- Rh(100) slab, initially bare, with H surface coverage of 0.9 atoms per square nanometre, A = 1.15 nm² per surface cell: r2SCAN+rVV10 (remark: from a provisional projection; its electronic state is in doubt) mean ICOHP of the intact back bonds to Rh before the modification (surface Rh bonded to 1 H of the added atoms) -1.33 eV, mean ICOHP of the intact back bonds to Rh after the modification (surface Rh bonded to 1 H of the added atoms) -1.24 eV
- amorphous InGaZnO$_{4}$ surface carrying 6.9 × 10¹⁴ OH/cm², band of the bend of OH bonded to Ga and In (the 4th highest in wavenumber of 4 such; one mode per cell) at the reacting site before the step O-H* + WF6 → O-WF5* + HF, A$_{cell}$ = 1.2 nm²: rev-vdW-DF2 (remark: such values missed their lab check in r2SCAN+rVV10; one small patch, and a learned potential made the glass; less sure, as it couples to atoms that were held) harmonic wavenumber 393 cm-1
- non-crystalline As$_{2}$Se$_{3}$, one N2 molecule, deepest energy well in a single cell, centered 2.76 Å from the closest atom of the undisturbed matrix, with a closest contact of 3.13 Å between N and Se: PBE0-D3(BJ) on r2SCAN+rVV10 geometries (remark: not checked against measurements; a learned potential made the glass) solution energy (from the free gas, negative if bound) 0.01 eV
- amorphous SiO$_{2}$ surface carrying 4.1 × 10¹⁴ OH/cm², band of the O-H stretch of hydrogen-bonded OH bonded to Si (the higher in wavenumber of 2 such; one mode per cell) at the reacting site after the step O-H* + O-Ru(C5H5)* → (O)2Ru* + CpH (earlier: RuCp2 binds at O-H and loses Cp as CpH), A$_{cell}$ = 1.5 nm²: rev-vdW-DF2 (remark: such values missed their lab check in r2SCAN+rVV10; one small patch, and a learned potential made the glass; the product may have lower forms) harmonic wavenumber 3543 cm-1
- Si dangling-bond trap with three C back-bonds near the nitridated SiO$_{2}$/4H-SiC interface on the polar faces, 0.7 Å into the 4H-SiC from interface 1, the Si face, (0001), of 4H-SiC against nitrided SiO2, total charge 0, reaction: Si-F + H2O → Si-OH + HF: HISS (remark: one path at one site in one model; an end point may not be fully relaxed; the path dips below its start; not checked against measurements) energy of the initial state relative to the neutral passivated site alone and H2O in the gas 0.51 eV
- In-Zn-O in the amorphous phase (In:Zn at. ratio 2:1), O atom (neighbours In at 2.06 Å (which has 5 O), In at 2.09 Å (5 O), In at 2.13 Å (5 O)), defect-free, melt-quenched sample 8: HSE06 ΔSCF on r2SCAN geometries (remark: not checked against measurements; a learned potential made the glass) core-level O 1s binding-energy shift (relative to its element's mean in the defect-free film) -0.14 eV
- NbSi2 in P6222, C trapped at a vacancy of Nb: r2SCAN (remark: not checked against measurements) log10 of the vacancies per host atom needed to trap half of the C (100 °C) -15.2, log10 of the vacancies per host atom needed to trap half of the C (400 °C) -8.9, log10 of the vacancies per host atom needed to trap half of the C (800 °C) -5.9
- clean zincblende ZnS(110), etch step HF(g) → F (on 1 Zn) + H (on 1 S), with the surface's Zn-S parted (HF splitting its H-F bond, starting over Zn and S), A = 1.22 nm² per surface cell: r2SCAN+rVV10 Bader charge of the reacting Zn atom at the transition state 1.07 e, Bader charge of the reacting S atom at the transition state -0.79 e, Bader charge of the reacting F atom at the transition state -0.72 e, Bader charge of the reacting H atom at the transition state 0.38 e
- single Nb adatom at a type-A step edge (square microfacet) of Pt(111): RPBE (remark: the same calculation in r2SCAN+rVV10 missed its lab check on metal adatoms; the adatom is metastable, as it's lower once it enters or rearranges the surface) adsorption energy at the step's foot, from the free atom (negative if bound) -7.722 eV
- In-Ga-O in the amorphous phase (In:Ga at. ratio 1:1), O atom (bonded to 2 In and 1 Ga; 3.08 Å from the defect) at interstitial H (charge +1; as a hydroxyl; nearest metals Ga at 2.4 Å, In at 2.6 Å, In at 2.6 Å, In at 2.7 Å and In at 2.9 Å): LAK on r2SCAN geometries (remark: such values missed their lab check; a learned potential made the glass) quadrupole coupling C_Q of ¹⁷O 5.71 MHz
- hexagonal gallium mononitride, nearest-neighbor $\mathrm{F_{N}}$–$\mathrm{Ge_{Ga}}$ pair, overall spin moment 0 μB when the defect charge is +3, 1 μB when it is +2: r2SCAN (remark: one charge is never the lowest (negative U); the pair isn't bound at some charges; one vibration describes it poorly; from an extrapolated curve; such barriers missed their lab check, and real ones can be far lower) classical capture barrier from the configuration-coordinate curves (electron capture at charge +3) 0.00 eV, Marcus capture barrier (electron capture at charge +3) 0.00 eV, Marcus capture barrier (hole capture at charge +2) 0.05 eV
- elementary step Zr(CH$_{3}$)Br$_{3}$* → ZrBr$_{3}$* + CH$_{3}$* on the Al-terminated D0₂₃-ZrAl$_{3}$(110) slab: rev-vdW-DF2 (remark: this method missed its lab check; the saddle has no imaginary mode on a rigid slab) activation barrier from the adsorbed reactant 0.64 eV
- aqueous [Mo(C$_{4}$H$_{4}$O$_{6}$)(H$_{2}$O)$_{3}$]⁺ ion, octahedral, quartet, ligand bound by 1 alcohol OH and 2 carboxyl O, protonated at alcohol O and coordinated alcohol O; ligand, in any protonation state: L-tartrate: B3LYP-D4/C-PCM with 12 explicit outer waters mean bond length from Mo to the ligand's carboxyl O 2.085 Å, mean bond length from Mo to the ligand's alcohol OH 2.132 Å, mean bond length from Mo to water 2.145 Å, number of hydrogen bonds donated to the outer waters 5, number of hydrogen bonds accepted from the outer waters 4
- the aqueous cleavage of the Mo-N bond of MoO2(OH)-NHMoO2OH (a cluster model of the oxidised surface of a nitride of Mo) by acid hydrolysis with H3O⁺, 3 further explicit waters, etchant at 1 mol/L, hydrolysis: ωB97M-V/SMD//B3LYP-D4 (remark: this method missed its lab check; includes the metal's uptake of water; the metal may hold too few waters; forms with a further bridge, which can be much lower, were left out) electronic energy of the reactant complex relative to the separated reactants -100.0 kJ/mol, electronic energy of the transition state relative to the separated reactants (Mo-N breaks) -66.4 kJ/mol, electronic energy of the product complex relative to the separated reactants -149.8 kJ/mol
- 4H-carborundum in P6$_{3}$mc, #186, nearest-neighbor $\mathrm{F_{C}}$–$\mathrm{Ge_{Si}}$ pair, energetically preferred configuration in each charge state: r2SCAN (remark: not checked against measurements) lowest principal value of the elastic dipole (positive if it expands the crystal) (charge +3, Fermi level at the valence band top) 0.8 eV, middle principal value of the elastic dipole (positive if it expands the crystal) (charge +3, Fermi level at the valence band top) 15.1 eV, highest principal value of the elastic dipole (positive if it expands the crystal) (charge +3, Fermi level at the valence band top) 17.2 eV
- polar orthorhombic (Pca21) HfO$_{2}$ with Y on 6.25% of the cation sites and compensating vacancies on 1.56% of the O sites, (111) thin film, in-plane biaxial strain 0%, one Hf$_{30}$Y$_{2}$O$_{63}$ quasirandom supercell, homogeneous ferroelectric switching along the polar/spacer layer-exchange path: PBEsol (remark: not checked against measurements) switching barrier 60.8 meV per formula unit, energy of the reversed state relative to the start, with the dopants left in place 16.5 meV per formula unit, spontaneous polarization (half the charge switched along c) 49.2 μC/cm²
- clean Mo(110) surface, surface Mo atom (bonded to 10 Mo, and to 2 C of the adsorbate; level with the adsorbate-free surface's top heavy atom) beside intact adsorbed (2,4-dimethylpentadienyl)(ethylcyclopentadienyl)ruthenium, surface coverage 0.89 nm⁻²: r2SCAN+rVV10 (remark: partly dissociated, with a bond stretched by over 18%) shortest bond length Mo-Mo 2.63 Å, longest bond length Mo-Mo 3.17 Å, shortest bond length Mo-C (to the adsorbate) 2.23 Å, longest bond length Mo-C (to the adsorbate) 2.25 Å
- clean W(110) surface, C atom (bonded to 3 C and Ru) of intact adsorbed (2,4-dimethylpentadienyl)(ethylcyclopentadienyl)ruthenium, surface coverage 0.88 nm⁻²: r2SCAN on r2SCAN+rVV10 geometries (remark: partly dissociated, with a bond stretched by over 18%; a charge-transfer final state, so the main line may lie higher) Bader charge of C (with the core hole, counting its charge) -1.22 e, adsorbate's gain of Bader electrons with the core hole (which overstates the charge transfer) 0.85
- w-aluminium nitride, nearest-neighbor $\mathrm{Be_{Al}}$–$\mathrm{Sc_{Al}}$ pair, charge 0, spin 1/2, about C1 symmetry, nucleus: Sc with 4 N at 2.04 to 2.08 Å, part of the defect, 3.78 Å from the atom with the most spin: DD-PBE0 on HSE06 geometries (remark: not checked against measurements) quadrupole coupling eQVzz/h of ⁴⁵Sc -11.0 MHz
- cubic boron monoarsenide in F$\bar{4}$3m, #216, tensile axis [111], superimposed isotropic tension held at 2 GPa, remaining stresses relaxed, with the hydrostatically expanded crystal as the stress and strain reference: RPBE true tensile stress (at 1% tensile strain) 2.87 GPa, true tensile stress (at 2.5% tensile strain) 6.85 GPa, true tensile stress (at 5% tensile strain) 12.6 GPa, true tensile stress (at 7.5% tensile strain) 17.2 GPa, true tensile stress (at 10% tensile strain) 20.5 GPa, true tensile stress (at 12.5% tensile strain) 22.3 GPa
- corundum (aluminum(III) oxide), nearest-neighbor $\mathrm{Y_{Al}}$–$\mathrm{V_{O}}$ pair, energetically preferred configuration in each charge state: HSE06 (remark: not checked against measurements) transition level above valence band (+1/0) 4.30 eV, pressure coefficient of the transition level's height above the valence band (+1/0) -1 meV/GPa, pressure coefficient of the transition level's depth below the conduction band (+1/0) 52 meV/GPa
- gaseous Cu(nacnac)(OH2), name: aqua(N,N'-dimethyl-2,4-pentanediiminato)copper: r2SCAN-D4//ωB97X-D3(BJ) (remark: not checked against measurements) vertical ionization energy 6.05 eV
- β-gallium sesquioxide, nearest-neighbor $\mathrm{C_{O}}$–$\mathrm{Ti_{Ga}}$ pair, net charge -1, O and Ga sites with O–Ga bond lengths of 1.87–2.07 Å (×4) and 1.94–2.07 Å (×6) respectively: r2SCAN (remark: such values missed their lab check) initial-state O 1s binding-energy shift from the perfect crystal (mean over 2 atoms 3.1 Å from the defect's centre, the highest in value of 3 sorts there) -0.46 eV, initial-state O 1s binding-energy shift from the perfect crystal (one atom 3.2 Å from the defect's centre) -0.54 eV, initial-state O 1s binding-energy shift from the perfect crystal (mean over 2 atoms 3.8 Å from the defect's centre) -0.49 eV, initial-state O 1s binding-energy shift from the perfect crystal (one atom 4.0 Å from the defect's centre) -0.51 eV
- hafnium zirconate in Pc, #7, nearest-neighbor $\mathrm{Al_{Hf}}$–$\mathrm{H_{i}}$ pair, polar orthorhombic phase, Hf and Zr in alternate (001) planes, charge +1, spin 1/2, about C1 symmetry, nucleus: Al with 6 O at 1.86 to 2.14 Å and 1 H at 2.13 Å, part of the defect, 2.14 Å from the atom with the most spin: PBEsol on HSE06 geometries (remark: a lower, rearranged state exists) quadrupole coupling eQVzz/h of ²⁷Al 3.87 MHz, net spin on the atom (in its Voronoi cell) -0.003 electrons